Compound, Space group, Theory, Remark, Energy of mixing from PtTe and PtSe in the P63/mmc structure [meV/atom]
ordered PtTe0.5Se0.5, P-6m2, HSE06, doubtful: it includes the strain energy of another functional's geometry, -0.852